Formula, Symmetry, Case, Theory, Remark, Result
Cr1 Mn1 Nb2 P2, Pmn21, -, DFT (PBEsol), -, density of electronic states g(E) within roughly 0.4 eV on either side of the Fermi level 0.742 states/eV per atom; spin polarization near the Fermi level -16.27 %; maximum spin magnetic moment on a single atom 1.554 μB
Cu2SSe, P3m1, -2.25% biaxial strain in the (0001) plane, BLYP, -, density of electronic states g(E) within roughly 0.4 eV on either side of the Fermi level 0.380 states/eV per atom; energy difference ΔE with respect to the unstrained lattice 8.085 meV per atom; average in-plane stress (tensile positive) -2.883 GPa
N6 Sc5 V1, P-3m1, -, AM05, -, density of electronic states g(E) within roughly 0.4 eV on either side of the Fermi level 0.196 states/eV per atom
Co1 Ni6 Pt1 Si8, Pm, at 10 GPa, r2SCAN+rVV10, -, density of electronic states g(E) within roughly 0.4 eV on either side of the Fermi level 0.243 states/eV per atom
C3 Ta2 Zr1, C2/m, C2/m order, r2SCAN meta-GGA, -, density of electronic states g(E) within roughly 0.4 eV on either side of the Fermi level 0.272 states/eV per atom
In9 La11 Ni4, Cmmm, +1.12% shear strain between [001] and [010], vdW-DF-C09, -, density of electronic states g(E) within roughly 0.4 eV on either side of the Fermi level 0.727 states/eV per atom
N6 Nb2 Ta3 V1, Pm, -3% biaxial strain in the (100) plane, DFT (PBE), -, density of electronic states g(E) within roughly 0.4 eV on either side of the Fermi level 0.120 states/eV per atom; energy difference ΔE with respect to the unstrained lattice 44.24 meV per atom; average in-plane stress (tensile positive) -23.15 GPa
F3 Fe2 O1, Cmcm, +0.5% biaxial strain in the (001) plane, LDA+U, not the ground state; doubtful, density of electronic states g(E) within roughly 0.4 eV on either side of the Fermi level 0.317 states/eV per atom; spin polarization near the Fermi level -100 %